We ran optB88-vdW//rev-vdW-DF2 on the decomposition of surface-bound RuHCl(CO)3 to surface-bound RuCl(CO)3 and hydrogen adatom on Ru(0001) (remark: the same calculation in rev-vdW-DF2 missed its lab check; a ligand is bound by another atom than usual) and found that its barrier height from the adsorbed reactant to the transition state is 0.28 eV.
We ran RPBE-D3//r2SCAN+rVV10 on benzene adsorbed on amorphous SiO2 with 4.1 OH per nm² (adsorbed as the whole molecule, 0.69 per square nanometre) (remark: the same calculation in r2SCAN+rVV10 missed its lab check; one small patch, and a learned potential made the glass; the surface is metastable, as it has a lower form) and found that its adsorption energy (negative if bound) is -0.68 eV.
When InGaZnO4 (R3m) with Ti on 25% of the Ga sites (3.1×10²¹ cm⁻³) (crystal with Ga and Zn in separate layers, periodic array of neutral dopants, at the undoped r2SCAN lattice, no spin-orbit coupling) is calculated with TASK on r2SCAN geometries (remark: not checked against measurements; dopant states pin the Fermi level, so the carrier count is an estimate), the mean energy of the second-lowest minority-spin Ti d level in the conduction band (above the valence band edge) is 5.24 eV, the bottom of the second-lowest minority-spin Ti d level in the conduction band (above the valence band edge) is 4.94 eV, the top of the second-lowest minority-spin Ti d level in the conduction band (above the valence band edge) is 5.56 eV, the filling of the second-lowest minority-spin Ti d level in the conduction band is 0.0 % and the share on Ti of the second-lowest minority-spin Ti d level in the conduction band is 78 %.
We ran HSE06 on wurtzite Al0.75Sc0.25N with Lu on 4.17% of the cation sites (stress-free, one quasi-random Al34Sc12Lu2N48 cell, single domain) (remark: not checked against measurements) and found that its piezoelectric tensor component e33 is 2.28 C/m2, its piezoelectric tensor component e31 is -0.71 C/m2, its piezoelectric tensor component e15 is -0.27 C/m2 and its e31,f piezoelectric coefficient of a substrate-clamped film is -1.97 C/m2.
We ran ωB97X-D3(BJ) on gaseous Rh(Me-amd)⁺ (doublet, cation of: (N,N'-dimethylacetamidinato)rhodium) and found that its Hirshfeld charge q(Rh) is 0.62 e, its Hirshfeld charge on the N,N'-dimethylacetamidinato ligand is 0.38 e, its integrated spin density on the Rh atom (Hirshfeld partitioning) is 0.80 and its Hirshfeld spin population on the N,N'-dimethylacetamidinato ligand is 0.21.
When the reaction Cu(N2H4)* + 2 Cl* → Cu vacancy + CuCl2(N2H4)(g) at a top Cu atom (originally bonded to 4 Cl) on CuCl2 (001) (periodic surface cell, 1.67 nm² in area) is calculated with RPBE//r2SCAN+rVV10 (remark: not checked against measurements; a lower magnetic state may exist; a state may be metastable; its electronic state is in doubt), the energy to desorb the etch product is 0.29 eV.
When a Ga atom (bonded to 5 O; to 4 O without the defect; 3.61 Å from the defect) at interstitial H (charge -1; as H on metal; nearest metals Zn at 1.7 Å, Zn at 1.8 Å, Zn at 1.9 Å, Ga at 3.1 Å and Ga at 3.5 Å) in amorphous Ga-Zn oxide (Ga:Zn = 2:1) is calculated with LAK on r2SCAN geometries (remark: such values missed their lab check; a learned potential made the glass; usually not the lowest form at this charge; includes a lasting rearrangement of the glass; the sign means little, as η is near 1), the ⁷¹Ga quadrupole coupling constant (C_Q) is 15.6 MHz.
When the reaction Cl* + H* → HCl(g) (recombinative desorption) at the two atoms of one dimer (Ge-Cl and Ge-H) on otherwise H-covered Ge(001)-2×1 under −1.5% in-plane strain (slab model with a 2.48 nm² lateral cell) is calculated with r2SCAN+rVV10, the d(Cl–H) at the TS (bond formed) is 1.38 Å, the TS bond length of the Ge–H bond that is cleaved is 2.18 Å, the TS bond length of the Ge–Cl bond that is cleaved is 2.70 Å and the lower bound on the TS imaginary frequency is 65 cm-1.
We ran PBE0-D3(BJ)//ωB97X-D3(BJ) on the gas-phase dissociation Zn(nPr) → Zn + nPr (remark: not checked against measurements) and found that its ΔE_diss(0 K) is 0.51 eV.
When monoclinic (P21/c) ZrO2 with Sc on 6.25% of the cation sites and compensating vacancies on 1.56% of the O sites (clamped to the polar phase's (111) plane at -1% biaxial strain, in its own lowest orientation, one quasi-random Zr30Sc2O63 cell) is calculated with r2SCAN+rVV10 (remark: not checked against measurements; the monoclinic phase is strongly distorted), the min(a_pc, b_pc, c_pc) is 5.078 Å, the median of the three pseudocubic lattice parameters is 5.172 Å and the longest pseudocubic axis is 5.358 Å.
We ran r2SCAN+rVV10 on ZrO2 (polar orthorhombic Pca2₁) doped with Gd on 6.25% of the cation sublattice and charge-balanced by vacancies on 1.56% of O sites ((111) thin film, in-plane biaxial strain +2%, one Zr30Gd2O63 quasirandom supercell, homogeneous ferroelectric switching along the Pbcm path in which O²⁻ penetrates the cation planes) (remark: not checked against measurements) and found that its ferroelectric switching energy barrier is 156.5 meV per formula unit, its ΔE between final and initial polarization states, E_final − E_initial, with dopants kept on their original sites is 0.6 meV per formula unit, its half of the polarisation reversal 2P_s along the c-axis is 72.0 μC/cm2 and its spontaneous polarization P_s perpendicular to the film plane is 40.8 μC/cm2.
When gaseous AsCl2 (name: arsenic dichloride) is calculated with binary-encounter-Bethe (BEB) theory on Hartree-Fock orbitals with an ωB97M-V threshold (remark: not checked against measurements), the maximum total electron ionization cross section σ_max is 9.83 Å² and the electron energy at the peak of the ionisation cross section is 66 eV.